DFT results

Mg3NiO4 (Pm-3m), (100) face, against: Si; r2SCAN+U+rVV10 (remark: from the mean of two faces 0.4 eV apart); semilocal ionisation energy: 5.27 eV; semilocal electron affinity: 1.36 eV
La5Nd3O12 (P3m1), start: r²SCAN; GW (G0W0 from r2SCAN) (remark: 4f levels left out); calculated band gap: 5.7 eV
Mo5N6 (P63/mcm), (11-24) surface; r²SCAN; work function: 4.2 eV
TcGe2 (C2/m); r²SCAN; bulk modulus: 153 GPa
B3AsO6 (P2_12_12_1); r2SCAN+rVV10; energy of formation: -2.2 eV per atom
Cs12Ag5BiCuV5Te20Se4 (F222), neutral Ag vacancy (Vac_Ag); r2SCAN+rVV10; change of the net moment by a vacancy: 0.84 μB
Fe3AlSi2 (P4/mmm); r²SCAN; net moment: 0.0 μB per atom
TiFeIrGa (F-43m); r2SCAN+rVV10; net moment: 0.0 μB per atom